Calculated properties

## CuMo2O7 (P-1)
DFT (r2SCAN) results
volume per atom: 11.9 Å^3/atom

## GeO5SrZr (C2/c)
DFT (PBEsol) results
net spin moment: 0.00 μ_B/atom

## AuLuSe2 (P2_1/c)
hybrid DFT (HSE06) results
calculated band gap: 2.30 eV

## Ga5O6 (C2/m)
DFT (r2SCAN) results
net spin moment: 0.00 μ_B/atom

## Co3HfNi2 (P6/mmm)
DFT (PBE) results
largest atomic magnetic moment: 1.45 μB
magnetization: 0.66 T
magnitude of the spin polarisation P at the Fermi energy: 55 %
E(lowest non-FM order) − E(FM): 23 meV per magnetic atom

## O6Pa2Sr (P6_3/mcm)
hybrid DFT (HSE06) results
calculated smallest direct gap: 5.27 eV

## TaCo2B4 (Immm)
DFT (r2SCAN) results
net spin moment: 0.00 μ_B/atom

## S3ScY (Pnma)
DFT (r2SCAN) results
first-step mass loss due to S release: 3.5 %

## GeHgPd2 (Cmcm)
DFT (r2SCAN) results
crystallographic density Dx: 11.99 g/cc
formation energy ΔEcp relative to the most competing phases: 112 meV per atom
energy of cohesion: 3.41 eV/atom
density of states at the Fermi energy: 0.26 per eV per atom

## CaO6TeZr (Pc)
DFT (r2SCAN) results
crystallographic density Dx: 4.98 g/cc
formation energy ΔEcp relative to the most competing phases: 74 meV per atom
energy of cohesion: 5.50 eV/atom

## AgPt2Sm2 (P4/mbm)
DFT (PBE) results
crystallographic density Dx: 11.58 g/cc
formation energy ΔEcp relative to the most competing phases: 23 meV per atom
density of states at the Fermi energy: 0.59 per eV per atom

## KO3Pd (R-3)
DFT (r2SCAN) results
crystallographic density Dx: 4.40 g/cc
energy of cohesion: 3.43 eV/atom
density of states at the Fermi energy: 0.12 per eV per atom

## LiSe4SiY (P2_1)
an optimally tuned hybrid (PBE-based, with a spin-orbit correction) results
min. direct gap minus Eg (optimally tuned hybrid DFT): 0.21 eV

## Cs3LaBr6 (R3)
r²SCAN0 results
ΔHf: -2.24 eV/atom

## SrBr2 (C2/m)
DFT (r2SCAN) results
net spin moment: 0.00 μ_B/atom

## Mn2TiTaO6 (R3)
DFT (r2SCAN) results
crystallographic density Dx: 6.37 g/cc
formation energy ΔEcp relative to the most competing phases: 45 meV per atom
energy of cohesion: 6.28 eV/atom

## ordered W0.25Mo0.75O2 (P1)
DFT (r2SCAN) results
bulk modulus B0: 282 GPa

## CaCsScTe3 (Cmcm)
DFT (PBE) results
ΔHf: -1.22 eV/atom

## Pa3Au (Cccm)
DFT (r2SCAN) results
crystallographic density Dx: 15.58 g/cc
formation energy ΔEcp relative to the most competing phases: 256 meV per atom
energy of cohesion: 5.61 eV/atom
density of states at the Fermi energy: 1.93 per eV per atom

## F4KNi (R-3)
r²SCAN+U results
crystallographic density Dx: 3.49 g/cc
formation energy ΔEcp relative to the most competing phases: 83 meV per atom

## CrO2Sr (Cmcm)
r²SCAN+U results
calculated band gap: 1.39 eV

## BiPd4 (I4/m)
DFT (PBE) results
bulk modulus B0: 134 GPa

## Pt3SiY2 (Cmce)
DFT (r2SCAN) results
ΔHf: -1.25 eV/atom

## N2Pa (P-3m1)
DFT (PBEsol) results
calculated smallest direct gap: 1.32 eV